DFT results

Formula; Space group; System; Theory; Remark; Result
orthorhombic ordered Sn₂.₅Ge₀.₅C₂; Imm2, #44; -; LDA; -; density of states within about 0.4 eV of the Fermi level 0.084 states/eV per atom
triclinic Cd₂Zn₄SeS₅; P1, #1; [001] axis strained uniaxially by +3%; SevenNet-l3i5+D3(BJ) (machine-learned potential); -; volume 22 Å³ per atom
rhombohedral ordered ZnS₀.₈Se₀.₂; R3m, #160; -; r2SCAN; -; formation energy -1.0 eV per atom
monoclinic InSiTe₂S; C2, #5; -; BEEF-vdW; doubtful; electron effective mass 0.14 electron masses
rhombohedral BaSrAsI; R3m, #160; +0.8% equibiaxial strain in (112̄0); PBEsol; without LO-TO splitting; highest zone-center phonon 146 cm⁻¹
trigonal BaIrGeO₆; P312, #149; -; HSEsol; not the ground state; lowest optical phonon at the zone centre (negative if imaginary) 90.07 cm⁻¹
SnTe; R-3m; -; optB88-vdW; without LO-TO splitting; highest zone-center phonon 161 cm⁻¹
cubic ordered Ba₀.₅Ca₀.₅NbO₃; Fm3̄m, #225; at a pressure of 7.5 GPa; r2SCAN; -; volume 13 Å³ per atom
Cu2SnGeP4; I-4; -; WC; -; density of states within about 0.2 eV of the Fermi level 0.489 states/eV per atom
tetragonal Pb₂Hg₂ZnS₅ (lead mercury zinc sulfide); I4̄m2, #119; -; SCAN+rVV10; doubtful: it includes the strain energy of another functional's geometry; formation energy -0.4 eV per atom
spinel CuGa2O4; Fd-3m; -; MACE-MPA-0 (machine-learned potential); -; volume 11 Å³ per atom
tetragonal NdInOSe₂; P4/nmm, #129; -; mTASK; -; "density of states within about 0.2 eV of the Fermi level 0.875 states/eV per atom; spin polarisation near the Fermi level 93.96 %; largest spin moment on one atom 2.900 μB"